Calculated properties

stepped Au(100) surface with a single Pd adatom at a close-packed step by r2SCAN+rVV10 → distance to the closest Au atom at the foot of the step 2.65 Å, Bader partial charge at the base of the step 0.06 e, Hirshfeld spin moment, absolute value, at the step's foot 0.00 μB